DFT results

Calculations on monoclinic Ge2SiC (Cm) with MACE-MPA-0 (machine-learned potential) yield a cell volume per atom of 18.0 Å³/atom.

Calculations on zinc-blende SiGe (F-43m) with DFT (LDA) yield a cell volume per atom of 21.1 Å³/atom.